Task: estimate the r²SCAN+rVV10 result for the reaction La-O-H* + GaMe3 → La-O-GaMe2* + CH4 (next cycle's ligand exchange; following O-H* + LaCp3 → O-La(C5H5)2* + CpH and then O-La(C5H5)2* + H2O → O-La(C5H5)(OH)* + CpH and then O-La(C5H5)(OH)* + H2O → O-La(OH)2* + CpH; the grafted La is bonded to two O and two OH of the surface) on α-cristobalite SiO2(101) with 4.9 single silanols per nm² (1.63 nm² cell) (remark: the starting surface has a lower form).
Answer: change in zero-point energy from the adsorbed initial state to the transition state -0.10 eV, zero-point vibrational energy (ZPVE) correction to the transition state energy with respect to the isolated reactants -0.03 eV, ZPE(adsorbed pre-reaction complex) − ZPE(separated reactants) 0.07 eV and ΔZPE (separated reactants → separated products) 0.05 eV

Q: What does r²SCAN+rVV10 give for the ligand transfer F* + AlCl2(CH3) → Cl* + AlFCl(CH3), which hands Cl to a top Sn atom (originally bonded to 5 O and 1 F) on fluorinated rutile SnO2(110), with 9.3 F per nm² (1.29 nm² cell) (remark: sensitive to the slab's thickness)?
A: The ZPE(TS) − ZPE(adsorbed state) is -0.01 eV, the ΔZPE‡ (separated reactants → TS) is 0.03 eV and the zero-point energy change upon adsorption prior to reaction is 0.04 eV.

Q: What does r²SCAN+rVV10 give for the etch step (*Ge)2(*GeH)Si(OH) + H2O(g) + H2O(g) → (*Ge)2Si(OH)2 + *GeH2 + H2O(g) (H2O breaking the Si-Ge dimer bond, with a second H2O as the proton's relay) on Si0.5Ge0.5(100) surface with OH on the Si atom and H on the Ge atom of every dimer, on alternating sides of the dimer row (at the Si that starts bonded to O at 1.66, Ge at 2.39, Ge at 2.39 and Ge at 2.46 Å, whose 2.46 Å bond breaks, 1.22 nm² cell) (remark: one random arrangement of the alloy)?
A: The ΔE_ZPE, adsorbed reactant to TS is -0.05 eV, the zero-point correction to the barrier measured from the separated reactants is 0.15 eV, the zero-point energy correction to the co-adsorption energy of the two reactant molecules is 0.20 eV and the ΔZPE of reaction (isolated reactants to isolated products) is 0.01 eV.

Task: estimate the r²SCAN+rVV10 result for the reaction GeH3CH3(g) → GeH2CH3* + H* (dissociative adsorption; GeH2CH3 goes to the Si rest atom and H to the Si adatom) at an adatom and the nearest rest atom (bare Si and bare Si) on clean Si(111)-2x2, adatom model (1.54 nm² cell).
Answer: change in activation energy on including ZPE, with the adsorbed state as the initial state -0.07 eV, difference in zero-point energy between the transition state and the separated reactants -0.06 eV, ZPE shift of the initial-state adsorption energy (before reaction) 0.01 eV and change in zero-point energy from the separated reactants to the product 0.05 eV

Task: estimate the r²SCAN+rVV10 result for the ligand transfer F* + CCl4 → Cl* + CFCl3, which hands Cl to a top Zr atom (originally bonded to 6 F) on β-ZrF4(-111) surface (1.80 nm² cell) (remark: the saddle may be that of another motion).
Answer: ZPE(TS) − ZPE(adsorbed state) 0.01 eV and ΔZPE‡ (separated reactants → TS) 0.03 eV

Task: estimate the r²SCAN+rVV10 result for the reaction O-H* + Sn(NMe2)4 → O-Sn(NMe2)3* + HNMe2 (first ligand exchange) on hydroxylated m-ZrO2(-111) (2.3 terminal OH, 2.3 bridging OH and 2.3 H2O per nm²) (1.33 nm² cell).
Answer: change in activation energy on including ZPE, with the adsorbed state as the initial state -0.08 eV, difference in zero-point energy between the transition state and the separated reactants -0.05 eV, ZPE shift of the initial-state adsorption energy (before reaction) 0.03 eV and ΔZPE of reaction (separated reactants → separated products) -0.02 eV

Task: estimate the r²SCAN+rVV10 result for the etch step CH3Cl(g) → CH3 (on 1 S) + Cl (on 1 Zn) (CH3Cl breaking its C-Cl bond) on bare ZnS(110) (zinc-blende phase) (1.22 nm² cell).
Answer: ZPE(TS) − ZPE(adsorbed state) -0.02 eV, ΔZPE‡ (separated reactants → TS) 0.01 eV, zero-point energy change upon adsorption prior to reaction 0.04 eV and ΔE_ZPE for the reaction, from isolated reactants to product 0.03 eV

Task: estimate the r²SCAN+rVV10 result for the ligand transfer F* + AlCl(CH3)2 → Cl* + AlF(CH3)2, which hands Cl to a top Hf atom (originally bonded to 6 F) on HfOF2 in the amorphous phase (1.39 nm² cell) (remark: one site of one small amorphous model).
Answer: ZPE(TS) − ZPE(adsorbed state) 0.01 eV, ΔZPE‡ (separated reactants → TS) 0.06 eV, zero-point energy change upon adsorption prior to reaction 0.05 eV and ΔZPE of reaction (separated reactants → separated products) 0.00 eV